Task: estimate the harmonic transition-state theory on RPBE//rev-vdW-DF2 result for SiBrCH₃(a) → SiCH₃(a) + Br(a) on the Si-terminated (112) face of the tetragonal polymorph of MoSi₂.
Answer: log10 of the forward rate constant in s⁻¹ (200 °C) 10.1, log10 of the forward rate constant in s⁻¹ (300 °C) 10.5 and log10 of the forward rate constant in s⁻¹ (400 °C) 10.8

Q: What does harmonic transition-state theory on RPBE//rev-vdW-DF2 give for the loss of one F atom from adsorbed MoF₆ to the Mo(110) surface, leaving MoF₅* and F*, at a hydrogen precoverage of 5.3 atoms per nm² (slab area 1.12 × 10⁻¹⁴ cm² per cell) (remark: DFT didn't follow the whole path; the saddle is mainly another motion than the bond's breaking; may be too fast, as any rise to the separated fragments isn't counted; further bonds break past the saddle)?
A: The log10 of the forward rate constant in s⁻¹ (200 °C) is 3.8, the log10 of the forward rate constant in s⁻¹ (300 °C) is 5.2 and the log10 of the forward rate constant in s⁻¹ (400 °C) is 6.2.

Task: estimate the harmonic transition-state theory on r2SCAN+rVV10//rev-vdW-DF2 result for the NH₃* → NH₂* + H* step on the Si-terminated PtSi(011) slab (axes b < a < c) (remark: the same calculation in rev-vdW-DF2 missed its lab check on barriers).
Answer: log10 of the forward rate constant in s⁻¹ (200 °C) 4.6, log10 of the forward rate constant in s⁻¹ (300 °C) 6.0, log10 of the forward rate constant in s⁻¹ (400 °C) 6.9, log10 of the backward rate constant in s⁻¹ (300 °C, per site at unit coverages) -2.2 and log10 of the reaction probability per collision from the gas (300 °C) 0.0

Q: What does harmonic transition-state theory on RPBE//rev-vdW-DF2 give for the dissociation of BH₂N(C(CH₃)(NCH₃))(CH₃)* into Me-amd* and BH₂* on Rh(111) (Me-amd: N,N'-dimethylacetamidinate)?
A: The log10 of the forward rate constant in s⁻¹ (200 °C) is 5.4, the log10 of the forward rate constant in s⁻¹ (300 °C) is 6.8, the log10 of the forward rate constant in s⁻¹ (400 °C) is 7.9, the log10 of the backward rate constant in s⁻¹ (300 °C, per site at unit coverages) is 7.2 and the log10 of the reaction probability per collision from the gas (300 °C) is -4.4.

Q: What does harmonic transition-state theory on rev-vdW-DF2 give for the reaction Co(tmeda)(C2H5)Cl* → Co(tmeda)(C2H4)Cl* + H* on Al/Co-terminated CoAl(110) (tmeda: tetramethylethylenediamine) (remark: this method missed its lab check on barriers; the program warned about an electronic state)?
A: The log10 of the forward rate constant in s⁻¹ (200 °C) is 11.3, the log10 of the forward rate constant in s⁻¹ (300 °C) is 11.6 and the log10 of the forward rate constant in s⁻¹ (400 °C) is 11.8.

Task: estimate the harmonic transition-state theory on RPBE//rev-vdW-DF2 result for the surface reaction CH₃NH₂_ads → CH₃NH_ads + H_ads on CoSi₂(110), Co/Si termination.
Answer: log10 of the forward rate constant in s⁻¹ (200 °C) 2.8, log10 of the forward rate constant in s⁻¹ (300 °C) 4.5, log10 of the forward rate constant in s⁻¹ (400 °C) 5.7, log10 of the backward rate constant in s⁻¹ (300 °C, per site at unit coverages) 2.8 and log10 of the reaction probability per collision from the gas (300 °C) -7.3

Q: What does harmonic transition-state theory on rev-vdW-DF2 give for the reaction Mo((CH3)3CN)2(N(CH3)2)(NH)* → Mo((CH3)3CN)2(NH)* + N(CH3)2* on Mo/N-terminated β-Mo2N(001) (remark: this method missed its lab check on barriers; the program warned about an electronic state)?
A: The log10 of the forward rate constant in s⁻¹ (200 °C) is 4.5, the log10 of the forward rate constant in s⁻¹ (300 °C) is 6.0, the log10 of the forward rate constant in s⁻¹ (400 °C) is 7.1 and the log10 of the backward rate constant in s⁻¹ (300 °C, per site at unit coverages) is 7.9.

Q: What does harmonic transition-state theory on RPBE//rev-vdW-DF2 give for the decomposition of adsorbed SiIOCH(CH₂N(CH₃)₂)(CH₃) to adsorbed SiOCH(CH₂N(CH₃)₂)(CH₃) and adsorbed I over the Ni/Si-terminated (111) surface of NiSi?
A: The log10 of the forward rate constant in s⁻¹ (200 °C) is 11.8, the log10 of the forward rate constant in s⁻¹ (300 °C) is 11.9, the log10 of the forward rate constant in s⁻¹ (400 °C) is 12.0 and the log10 of the backward rate constant in s⁻¹ (300 °C, per site at unit coverages) is 1.9.

Q: What does harmonic transition-state theory on optB88-vdW//rev-vdW-DF2 give for the reaction HI* → H* + I* on Si-terminated TiSi(210) (axes b < c < a) (remark: the same calculation in rev-vdW-DF2 missed its lab check on barriers; the saddle is mainly another motion than the bond's breaking)?
A: The log10 of the forward rate constant in s⁻¹ (200 °C) is 11.9, the log10 of the forward rate constant in s⁻¹ (300 °C) is 12.1, the log10 of the forward rate constant in s⁻¹ (400 °C) is 12.3, the log10 of the backward rate constant in s⁻¹ (300 °C, per site at unit coverages) is 2.6 and the log10 of the reaction probability per collision from the gas (300 °C) is 0.0.

Task: estimate the harmonic transition-state theory on RPBE//rev-vdW-DF2 result for protonation of adsorbed acac by NH₃* to form Hacac* and NH₂* on Ru(101̄1) (Hacac: acetylacetone (enol), acac: acetylacetonate).
Answer: log10 of the forward rate constant in s⁻¹ (200 °C, per site at unit coverages) 0.8, log10 of the forward rate constant in s⁻¹ (300 °C, per site at unit coverages) 2.8, log10 of the forward rate constant in s⁻¹ (400 °C, per site at unit coverages) 4.2 and log10 of the backward rate constant in s⁻¹ (300 °C, per site at unit coverages) 7.8

Q: What does harmonic transition-state theory on RPBE//rev-vdW-DF2 give for the reaction Rh(C2H4)2(Cp)* → Rh(C2H4)(Cp)* + C2H4* on Al/Rh-terminated RhAl(110) (remark: only an estimate, as no saddle converged; the reactant is unbound in this method, so this means little)?
A: The log10 of the forward rate constant in s⁻¹ (200 °C) is 0.9, the log10 of the forward rate constant in s⁻¹ (300 °C) is 3.4 and the log10 of the forward rate constant in s⁻¹ (400 °C) is 5.2.

Task: estimate the harmonic transition-state theory on optB88-vdW//rev-vdW-DF2 result for the reaction Ni(PF3)* → Ni* + PF3* on Al/Ni-terminated NiAl(110) (remark: the same calculation in rev-vdW-DF2 missed its lab check on barriers; an earlier saddle may be higher; the saddle is mainly another motion than the bond's breaking).
Answer: log10 of the forward rate constant in s⁻¹ (200 °C) 3.3, log10 of the forward rate constant in s⁻¹ (300 °C) 4.9, log10 of the forward rate constant in s⁻¹ (400 °C) 5.9 and log10 of the backward rate constant in s⁻¹ (300 °C, per site at unit coverages) 8.5

Task: estimate the harmonic transition-state theory on rev-vdW-DF2 result for NbBr₄(ads) → NbBr₃(ads) + Br(ads) on Si-terminated NbSi₂(101̄2) (remark: this method missed its lab check on barriers).
Answer: log10 of the forward rate constant in s⁻¹ (200 °C) 11.1, log10 of the forward rate constant in s⁻¹ (300 °C) 11.3 and log10 of the forward rate constant in s⁻¹ (400 °C) 11.5

Task: estimate the harmonic transition-state theory on optB88-vdW//rev-vdW-DF2 result for the dissociation of adsorbed Ta(NH₃)Br₂ to adsorbed TaBr₂ and NH₃ on N-terminated ε-TaN(101̄1) (remark: the same calculation in rev-vdW-DF2 missed its lab check on barriers).
Answer: log10 of the forward rate constant in s⁻¹ (200 °C) 6.1, log10 of the forward rate constant in s⁻¹ (300 °C) 7.2, log10 of the forward rate constant in s⁻¹ (400 °C) 7.9 and log10 of the backward rate constant in s⁻¹ (300 °C, per site at unit coverages) 4.5

Task: estimate the harmonic transition-state theory on rev-vdW-DF2 result for the transfer of one chlorine atom from ScCl₃* to the surface, leaving ScCl₂*, on Al/Sc-terminated Al₃Sc(111) with Sc preadsorbed at an areal density of 10.3 nm⁻² (slab area 1.16 × 10⁻¹⁴ cm² per cell) (remark: this method missed its lab check on clean surfaces' barriers; it may split as it lands; may be too fast, as any rise to the separated fragments isn't counted).
Answer: log10 of the forward rate constant in s⁻¹ (200 °C) 8.3, log10 of the forward rate constant in s⁻¹ (300 °C) 9.1 and log10 of the forward rate constant in s⁻¹ (400 °C) 9.6

Task: estimate the harmonic transition-state theory on rev-vdW-DF2 result for the RhF₃* → RhF₂* + F* step on the Si-terminated RhSi(011) slab (MnP prototype, axes b < a < c) (remark: this method missed its lab check on barriers; a reactant or product has no intact minimum; further bonds break past the saddle).
Answer: log10 of the forward rate constant in s⁻¹ (200 °C) 12.5, log10 of the forward rate constant in s⁻¹ (300 °C) 12.6 and log10 of the forward rate constant in s⁻¹ (400 °C) 12.7